r²SCAN gives Ge2 Mg1 Pt1 Sr1 (I-4m2) (remark: without LO-TO splitting) a highest optical phonon frequency at Γ of 290 1/cm.

PBEsol+SOC gives Fe8 Ga1 (I4/mmm) a near-Fermi-level density of states (DOS, window half-width ≈ 0.2 eV) of 0.966 states/eV per atom, a maximum atom-resolved spin moment of 2.390 μB and a highest atom-resolved orbital moment m_L in absolute value of 0.066 μB.

GGA-PBEsol predicts that Pb4Cd2Se5Te (P-3m1) (+1.5% biaxial strain in the (0001) plane, other dimensions held) has a lowest Γ-point phonon frequency excluding acoustic modes (imaginary reported as negative) of 24.23 1/cm.

GGA-PBEsol gives Cd1 S2 Se3 Zn4 (R3m) (remark: doubtful) an average electronic part of the relative permittivity of 6.991 and a mean long-wavelength refractive index of 2.644.

PBEsol+SOC gives Mn1 Pb1 Y1 (P63/mmc) (fixed ScMnPb cell) a net magnetic moment μ of 0.96 μB per atom.

r²SCAN gives F6 In1 Th1 Tl1 (P-6) (+3% biaxial strain parallel to (0001), zero out-of-plane strain) a lowest Γ-point phonon frequency excluding acoustic modes (imaginary reported as negative) of -38.60 1/cm, an average electronic part of the relative permittivity of 3.203 and a mean long-wavelength refractive index of 1.790.

SG4 gives stannite Ag2ZnGeS4 an E_form of -0.32 eV atom⁻¹. In experiments on Ag2ZnGeS4 (phase not stated), the formation enthalpy is -449.2 kJ/mol (298 K).

optB88-vdW gives C40 VSi2 (P6222) a near-Fermi-level density of states (DOS, window half-width ≈ 0.2 eV) of 0.580 states/eV per atom.